Simulation summary

When CH3CH2I(ads) → CH3CHI(ads) + H(ads) on MeCp-covered Rh(111) (1.9 MeCp/nm²) (in-plane cell area 1.57 nm²) is calculated with optB88-vdW//rev-vdW-DF2 (remark: the same calculation in rev-vdW-DF2 missed its lab check on clean surfaces' barriers; only an estimate, as no saddle converged; further bonds break past the saddle; the top lies below the separated reactants or products), the activation energy (Ea) relative to the adsorbed reactant state is 0.46 eV. When the reaction Ir(acac)(CO)2* → Ir(acac)(CO)* + CO* on Ir(211) precovered with 6.6 CH3 per nm² (1.82 nm² cell, acac: acetylacetonate) is calculated with RPBE//rev-vdW-DF2 (remark: the reactant is unbound in this method, so this means little), the activation energy (Ea) relative to the adsorbed reactant state is 0.10 eV. When the reaction CH3CH(CH3)OH* → CH3CH(CH2)OH* + H* on Ru(0001) precovered with 1.3 hfac per nm² (1.59 nm² cell, hfac: hexafluoroacetylacetonate) is calculated with r2SCAN+rVV10//rev-vdW-DF2 (remark: the same calculation in rev-vdW-DF2 missed its lab check on clean surfaces' barriers), the activation energy (Ea) relative to the adsorbed reactant state is 0.58 eV.